DFT results

Crystal	Space group	System	Method	Remark	Result
hexagonal niobium diboride (NbB<sub>2</sub>)	#191	substitutional iridium on the niobium site	r2SCAN	-	q<sub>Bader</sub>(Ir) -0.35 e; Ir magnetic moment 0 Bohr magnetons; relaxation volume 2.3 Å^3; minimum Ir-B distance 2.12 Å; minimum Ir-Nb distance 2.72 Å
Ir(111)-(2×2)-O (θ = 1/4, fcc sites)	-	surface Ir atom (bonded to 9 Ir, and to Cl of the adsorbate; 1.2 Å below the adsorbate-free surface's top heavy atom; one of 3 alike) beside reacted SnCl4 (split into ClSn (on Ir) and 3 × Cl (on Ir)), θ = 0.98 nm⁻²	r²SCAN on r²SCAN+rVV10 geometries	other products may be lower	ground-state Bader charge of Ir 0.12 e; Q<sub>Bader</sub> of Ir (final state, incl. core-hole charge) -0.05 e
MoSi2	I4/mmm	Ir on Si's site	r2SCAN	-	q<sub>Bader</sub>(Ir) -1.24 e; Ir magnetic moment 0 Bohr magnetons; relaxation volume 5.7 Å^3; minimum Ir-Si distance 2.48 Å; minimum Ir-Mo distance 2.58 Å
hexagonal hafnium diboride (HfB<sub>2</sub>)	#191	vacancy-mediated migration of iridium, substitutional on the Hf site, paired with V_Hf	r2SCAN	-	Q<sub>B</sub>(Ir, TS) from Bader charge analysis -0.63 e; magnetic moment of Ir at the transition state 0 Bohr magnetons; defect relaxation volume in the saddle-point configuration 3.7 Å^3; nearest iridium-boron distance at the transition state 2.21 Å; nearest iridium-hafnium distance at the transition state 2.65 Å